DFT results

| Compound | Space group | Case | Method | Remark | Result |
|---|---|---|---|---|---|
| Ti8C3N4 | C2/m | - | r2SCAN+D3(BJ)-ATM | - | average DOS within approximately ±0.4 eV of the Fermi level 0.324 states/eV per atom |
| WTaS₂Te₂ | P6̄m2 | Bi(Te) defect, substitution level 1/8 | r2SCAN+D3(BJ) | - | average DOS within approximately ±0.4 eV of the Fermi level 0.465 states/eV per atom |
| Fe₂ZrSr₃O₉ | P3̄m1 | V(Sr)⁰ defect (site 1 of 2), calculated in a cell of 45 atoms | r2SCAN | - | average DOS within approximately ±0.4 eV of the Fermi level 0.155 states/eV per atom; net μ_spin per cell 22 Bohr magnetons; maximum spin magnetic moment on a single atom 3.118 Bohr magnetons |
| Bi2Te3-type indium(III) telluride | - | Cd(In) defect, substitution level 1/14 | rVV10 | - | average DOS within approximately ±0.4 eV of the Fermi level 0.438 states/eV per atom |
| A15 V₃Sb | Pm3̄n | - | vdW-DF-cx | - | average DOS within approximately ±0.4 eV of the Fermi level 0.871 states/eV per atom |
| Mg3Zr | P63/mmc | - | PBEsol | - | average DOS within approximately ±0.4 eV of the Fermi level 0.671 states/eV per atom |
| Zn₃Rh₄Sb | I4/mmm | Si(Sb) defect, substitution level 1/4 | PBEsol | - | average DOS within approximately ±0.4 eV of the Fermi level 0.266 states/eV per atom |
| AlCu₄Sr₂Ge₃ | P4̄m2 | V(Cu)⁰ defect (site 2 of 3), calculated in a cell of 30 atoms | optPBE-vdW | - | average DOS within approximately ±0.4 eV of the Fermi level 0.453 states/eV per atom |
| Ca₄Sr₃ | I4/mmm | V(Sr)⁰ defect (next to 6 Ca and 8 Sr), calculated in a cell of 35 atoms | r2SCAN | - | average DOS within approximately ±0.4 eV of the Fermi level 1.323 states/eV per atom |
| Al₃Ag₄ | R3 | - | rev-vdW-DF2 | - | average DOS within approximately ±0.4 eV of the Fermi level 0.320 states/eV per atom |
| MnMoNb₆ | Cmmm | - | LAK | - | average DOS within approximately ±0.4 eV of the Fermi level 0.848 states/eV per atom |
| CsMnAs | P4/nmm | - | LDA | doubtful: this method may have relaxed the cell to another structure than the given one | average DOS within approximately ±0.4 eV of the Fermi level 0.548 states/eV per atom |